Calculated properties

## Si(111), with one H on each top Si atom, band of the C-H stretch of CH2 bonded to C and N (the lower in wavenumber of 2 such; 3 modes per cell) at the reacting site after the step Si-H* + Hf(NEtMe)4 → Si-Hf(NEtMe)3* + HNEtMe, 1.2 nm² cell
GGA-PBEsol results
remark: the product may have lower forms
harmonic wavenumber (intensity-weighted mean): 2873 cm-1